Calculated properties

HSE06 gives P substituting for Se in Zr5Sb3Se (P63/mcm) (1 in 4) an energy of substitution of -0.6 eV. HSE06 predicts that the L12 PtNi3(111) surface (8.3 Å film) has a theoretical VBM–CBM gap of 0.0 eV. r2SCAN predicts that a neutral C vacancy (site 3 of 3) in HfTi5C3N3 (P4mm) (48-atom cell) has an avg. 1NN radial relaxation around the defect (+ outward, − inward) of 0.049 Å and a greatest distance moved by any host atom of 0.124 Å. HSE06 predicts that S replacing Se (site 1 of 4) in trigonal ordered Mg0.25Cd0.75Se (No. 156) (1 in 16) has a theoretical widest DOS gap near the Fermi level EF of 1.926 eV and a theoretical HOMO-LUMO energy gap ΔEHL of 1.926 eV. r²SCAN+D3(BJ)-ATM predicts that Al replacing In in double perovskite Ca2OsInO6 (1 in 4) (remark: not the ground state) has an energy of substitution of -3.2 eV. r2SCAN predicts that Ge replacing Ga (next to 1 P and 3 Sb) in trigonal ordered In0.25Ga0.75P0.75Sb0.25 (No. 156) (1 in 12) has a lattice parameter a of 4.055 Å, a c-axis length of 13.37 Å, an average distance from the dopant site to its 4 nearest neighbors of 2.551 Å and a relative change in volume per atom of 0.426 %. HSE06 gives a (11-20) film of ScCu4P2 (about 8 Å thick (on the ordered crystal's own axes), with Co for the outermost Cu) (remark: doubtful) a WF of 4.0 eV. r2SCAN gives the (100) surface of SnGe7C2 (I-4m2) (3.7 Å film) (remark: doubtful) a WF of 4.3 eV.